First-principles data

SrMg<sub>5</sub>P<sub>4</sub> (11-20) surface (space group P-3m1), thickness t = 4.2 Å
functional: DFT-PBEsol
surface energy γ: 0.85 J/m^2

Sc2CoSi2 (space group C2/m), (010) surface, 7.8 Å film
functional: DFT-r2SCAN
work function: 4.12 eV

Ti2NbPd8 (space group C2/m), (100) surface, 13.2 Å film
functional: mBEEF
work function: 3.70 eV

Fr<sub>2</sub>NaInBr<sub>6</sub> (space group Fm-3m), neutral In self-interstitial, 30-atom supercell, elemental reference states
functional: DFT-HSE06
remark: doubtful: it includes the strain energy of another functional's geometry
E<sub>f</sub>: 2.49 eV

Ta<sub>3</sub>Nb<sub>4</sub>N<sub>7</sub> (space group P3m1), Bi incorporated on the Ta sublattice (site 3 of 3), 16.7% Bi doping
functional: DFT-HSE06
calculated energy of the lowest unoccupied state relative to the highest occupied state: 0.000 eV
M<sub>tot</sub> per cell: 0.006 μB
maximum local spin moment: 0.008 μB

cubic BaNbO<sub>3</sub>, Ti incorporated on the Nb sublattice, 12.5% Ti doping
functional: optB86b-vdW
DOS within ~0.4 eV of E<sub>F</sub>: 0.271 states/eV per atom

Pd<sub>3</sub>AgCu<sub>2</sub> (space group P4/mmm), neutral H in an interstitial position, supercell of 24 atoms
functional: DFT-HSE06
DOS within ~0.4 eV of E<sub>F</sub>: 0.268 states/eV per atom

CaLaAl<sub>2</sub>Si<sub>2</sub> (space group C2/m)
functional: SevenNet-0 (machine-learned potential)
K<sub>0</sub>: 52 GPa